Computed values

Calculations on a vacancy on the Si sublattice in zircon (ZrSiO4) (in its lowest form at each charge) with HSE06 hybrid DFT (remark: the same atoms are lower as another defect; a doubtful state; the supercell may bias an open shell's anisotropy; not checked against measurements) yield a lowest eigenvalue of the elastic dipole tensor in charge state 0 (positive for lattice expansion) of -1.8 eV, an intermediate eigenvalue of the elastic dipole tensor in charge state 0 (positive for lattice expansion) of 8.0 eV and a P1 in the 0 charge state (elastic dipole principal values ordered P1 ≥ P2 ≥ P3, positive for dilatation of the crystal) of 14.0 eV.
Calculations on substitutional Cu on the Ga site in β-gallium sesquioxide (No. 12) (in its lowest form at each charge) with DD-r²SCAN (remark: the supercell may bias an open shell's anisotropy; not checked against measurements) yield a lowest eigenvalue of the elastic dipole tensor in charge state 0 (positive for lattice expansion) of -1.6 eV, an intermediate eigenvalue of the elastic dipole tensor in charge state 0 (positive for lattice expansion) of -1.5 eV and a P1 in the 0 charge state (elastic dipole principal values ordered P1 ≥ P2 ≥ P3, positive for dilatation of the crystal) of -1.2 eV.
Calculations on P on As's site next to a vacancy of As in zinc-blende GaAs (F-43m) (in the lowest form on its migration path) with r2SCAN meta-GGA (remark: a rival form or path lies close; this method missed its lab check) yield a lowest diagonal component of the elastic dipole tensor in its principal axes, for charge state +1 and a Fermi level at the valence band edge (positive if it swells the crystal) of -12.1 eV, a middle eigenvalue of the elastic dipole tensor, charge state +1, EF at the valence band maximum (positive for lattice expansion) of -3.6 eV and an elastic dipole tensor, max. principal value (q = +1, EF at VBM, > 0 for expansion) of -1.1 eV.
With DD-r²SCAN, we obtain for a N–N defect pair (N_i–N_i) in monoclinic hafnium(IV) oxide (in its lowest form at each charge) (remark: not checked against measurements) a lowest diagonal component of the elastic dipole tensor in its principal axes, for charge state +2 and a Fermi level at the valence band edge (positive if it swells the crystal) of 10.9 eV, a middle eigenvalue of the elastic dipole tensor, charge state +2, EF at the valence band maximum (positive for lattice expansion) of 20.5 eV and an elastic dipole tensor, max. principal value (q = +2, EF at VBM, > 0 for expansion) of 27.2 eV.